Computed values

With HSE06, we obtain for Ca2CrO6Ta (C2/m, #12) a net magnetic moment μ of 0.30 μB per atom.